Q: What does r²SCAN+SOC give for rhombohedral Fe$_{2}$CeCs$_{2}$O$_{6}$ (space group R$\bar{3}$m)?
A: The magnetocrystalline anisotropy K is 0.26 MJ/m³ and the E$_{MAE}$ is 0.18 meV per magnetic atom.

Q: What does r²SCAN+rVV10 with HSE06 band edges give for PbS(100) with a MgSe(100) overlayer (remark: this method missed its lab check)?
A: The conduction-band offset (MgSe minus PbS) is 1.52 eV.